Calculated properties

We ran WC on rutile titanium dioxide (P42/mnm, tetragonal) and found that its theoretical direct band gap is 1.818 eV. In experiments on it, the smallest direct gap is 3.2 eV (rutile).

When InAl3P2As2 (Pmm2, orthorhombic) (at a pressure of 0.5 GPa) is calculated with HSE06@PBE, the theoretical direct band gap is 2.029 eV.

We ran HSE06@PBE on Be2ZnF6 (C222, orthorhombic) (biaxially strained by +0.8% in the (001) plane) and found that its theoretical direct band gap is 8.440 eV.

When BaSrHf2O6 (P4/mmm, tetragonal) (-1% strain applied along the [010] axis) is calculated with HSE06, the theoretical direct band gap is 5.383 eV.

When NiSi3P4 (I-42m, tetragonal) (biaxially strained by +1.5% in the (110) plane) is calculated with mBJ, the theoretical direct band gap is 0.628 eV.

We ran HSE06@PBE on LiLaMo2O8 (I-4, tetragonal) and found that its theoretical direct band gap is 5.307 eV.

When Ta3VO10 (Pm) (at 4 GPa) is calculated with mBJ, the theoretical direct band gap is 1.849 eV.

We ran GW (G0W0 from PBE) on La2Se2HI (Pmm2, orthorhombic) (biaxially strained by +2% in the (100) plane) and found that its theoretical direct band gap is 1.159 eV.

We ran PBE0 on chalcopyrite CuGaSe2 (I-42d) and found that its theoretical direct band gap is 2.031 eV. Experimentally, it has a band gap of 1.7 eV (chalcopyrite, direct).

We ran WC on KNaGeAs2 (Ima2, orthorhombic) ((001) plane strained biaxially by -1.5%, remaining dimensions unchanged) and found that its theoretical direct band gap is 0.598 eV.

We ran HSE06@PBE on BiSbSe3 (C2/m, monoclinic) (remark: doubtful: the step to a band edge, which was taken from another method's bands, may not hold here) and found that its theoretical direct band gap is 0.511 eV.

When ordered Sn0.3Ge0.4Si0.3 (Cm, monoclinic) is calculated with HSEsol, the theoretical direct band gap is 0.761 eV.